a mean-field microkinetic model on rev-vdW-DF2 (worse than guessing on published processes) predicts that Mo deposition on an Mo(110) substrate by thermal ALD with sequential exposures to MoO<sub>2</sub>Br<sub>2</sub> and then NH<sub>3</sub> (doses: 10 Pa for 2 s then 100 Pa for 10 s, with 5 s purges) (remark: this model missed its lab check; saturation is unsure, as dense layers rebuild the surface; no growth of Mo, with solid MoN favoured; that may be false, as this functional puts deposition too far uphill) has a net growth per cycle of molybdenum at a deposition temperature of 100 °C of 0.00 atoms/nm², a net growth per cycle of molybdenum at a deposition temperature of 200 °C of 0.00 atoms/nm² and a net growth per cycle of molybdenum at a deposition temperature of 300 °C of 0.00 atoms/nm².